Calculated properties

HfTiV₂O₈ [Cm], biaxial ε_∥ = +1.2%, (010) plane; DFT (PBEsol); total magnetic moment per atom: 0.2 μB/atom
MnFeNi₆ [P4/mmm]; DFT (r2SCAN); total magnetic moment per atom: 1.4 μB/atom
VS₂, ultrathin sheet; PBE+U; total magnetic moment per atom: 0.3 μB/atom
Ca2CdCr3O9 [P21/m]; PBE+U; total magnetic moment per atom: 0.4 μB/atom
MgCo₃O₄ [Amm2]; DFT (PBEsol) (remark: not the ground state); total magnetic moment per atom: 1.1 μB/atom
LiEuPdSi2 [P4/nmm]; PBE+U; total magnetic moment per atom: 0.0 μB/atom
MoReTe₄ [P-6m2], under 2 GPa; rVV10; total magnetic moment per atom: 0.1 μB/atom
Pd₃Fe [P4/mmm]; DFT (r2SCAN) (remark: not the ground state); total magnetic moment per atom: 0.0 μB/atom [experimental value: Pd3Fe (Cu3Au type, Pm-3m): saturation moment per atom 1.1 μB (atomically ordered, low temperature)]
Mn2CoCuGe2 [P-6m2]; DFT (PBEsol); total magnetic moment per atom: 0.9 μB/atom
Ca₃Fe₂Zn₂P₄ [C2/m]; DFT (PBE); total magnetic moment per atom: 0.0 μB/atom
NiAs-type CrTe [P63/mmc], -3% biaxial strain in the (0001) plane; DFT (LDA); total magnetic moment per atom: 1.7 μB/atom [experimental value: unstrained CrTe (P63/mmc): saturation moment per atom 1.2 μB (extrapolated to 0 K)]
HgMnTe₂ [P-3m1]; HSEsol; total magnetic moment per atom: 0.8 μB/atom
V₂Mn₂O₅F₇ [C2]; DFT (r2SCAN); total magnetic moment per atom: 0.4 μB/atom
NbCrN₂ [P4/mmm]; DFT (r2SCAN); total magnetic moment per atom: 0.6 μB/atom
cementite (Fe₃C), -1% uniaxial deformation along [001]; DFT (LDA); total magnetic moment per atom: 1.5 μB/atom [experimental value: unstrained Fe3C (cementite, Pnma): saturation moment per atom 1.2 μB (291 K, average per Fe atom at 18 C)]
B2 TiAu [Pm-3m]; PW91; total magnetic moment per atom: 0.5 μB/atom